Calculated properties

1. Lu3CuSiSe7 (space group P63), on the lattice of La3CuSiSe7: r2SCAN meta-GGA hole mass (harmonic mean over directions) 1.079 m_e
2. ordered Cd0.4Zn0.6Se0.2S0.2Te0.6 (space group Cm, monoclinic): PET-MAD-S 1.6 (machine-learned potential) volume 27.9 Å³ per atom
3. AgIrCu2Al2 (space group Fmm2): DFT (PBEsol) calculated band gap 0.00 eV
4. ZrIr<sub>6</sub>Al (space group #123): DFT (PBEsol) (remark: without LO-TO splitting) highest zone-center phonon 281 cm⁻¹
5. In3AlP3As (space group Cm): r2SCAN meta-GGA volume 24.9 Å³ per atom
6. GdCoGe<sub>3</sub> (space group #107): DFT (PBEsol) volume 17.3 Å³ per atom
7. TiRuAl<sub>2</sub> (space group #216), under biaxial strain of +0.75% in the (111) plane: DFT (PBEsol) calculated band gap 0.39 eV
8. C<sub>14</sub>H<sub>16</sub>Ag<sub>2</sub>N<sub>6</sub>O<sub>8</sub> (space group #2): r2SCAN+rVV10 calculated band gap 2.99 eV
9. Cs<sub>2</sub>LiLuI<sub>6</sub> (space group #123), P4/mmm-type order, 33% pairs of dissimilar atoms: DD-r2SCANH calculated band gap 3.49 eV
10. ZnPbSn<sub>4</sub>N<sub>2</sub> (space group #187): rev-vdW-DF2 (remark: doubtful: it includes the strain energy of another functional's geometry) formation energy 0.23 eV per atom
11. BaAl<sub>2</sub>ZrO<sub>6</sub> (space group #14): r2SCAN meta-GGA calculated smallest direct gap 4.688 eV
12. B<sub>2</sub>AsSb (space group #160): SG4 calculated smallest direct gap 1.094 eV
13. PdC<sub>2</sub>O<sub>4</sub> (space group #14), lattice parameters set to NiC<sub>2</sub>O<sub>4</sub> values: DFT (PBEsol) calculated band gap 0.00 eV
14. MnAl2TiO6 (space group R3), +1% biaxial strain in the (0001) plane: HSE06+BSE (remark: not the ground state) binding energy of the lowest direct exciton 0.684 eV, energy of the lowest bright exciton 2.747 eV, refractive index at 589 nm with excitons 2.246
15. SrNi<sub>2</sub>Si<sub>2</sub> (space group #139): SevenNet-0 (machine-learned potential) bulk modulus 78 GPa
16. MnNi<sub>2</sub> (space group #63): MACE-MPA-0 (machine-learned potential) (remark: not the ground state) volume 11.6 Å³ per atom